Computed values

Zn$_3$GeO$_4$ (R3m) was studied in PBEsol+D3(BJ), where its theoretical band gap equals 0.2 eV.